DFT results

formula & symmetry & functional & result \\
\hline
SrLa2MnO6 & P21/c & PET-OMat, harmonic, on a structure that the potential relaxed and DFT didn't & minimum optical mode frequency at Γ from a machine-learning force field (MLFF, imaginary modes negative) 50 cm-1; highest Γ-point phonon frequency without LO-TO splitting (machine-learning potential) 599 cm-1; lowest phonon frequency at cell-doubling wavevectors from a machine-learning potential (negative if imaginary) 30 cm-1; most negative phonon frequency (MLIP, 0 if no imaginary modes) 0 cm-1; phonon ω_max (MLIP) 599 cm-1; first moment of the normalised phonon DOS from a machine-learned potential 288 cm-1 \\
Ga2Si & P63/mmc & r2SCAN & E_form 0.20 eV/atom \\
RhPdAs & P4/nmm & a learned potential, on a structure that the potential relaxed and DFT didn't & equilibrium volume V0 from ML force field relaxation only (no DFT relaxation) 15.15 Å3/atom; formation energy from a machine-learning potential on its own relaxed structure without DFT relaxation -0.507 eV/atom; MLP-predicted formation energy with respect to competing phases for a structure relaxed by the MLP only, without DFT 19 meV/atom \\
MnFeAl2 & Pmmm & r2SCAN & mass per unit volume 5.16 g cm⁻³; energy above the convex hull of competing phases 29 meV/atom; cohesive energy per atom 4.03 eV/atom; DOS at the Fermi level 0.40 per eV per atom \\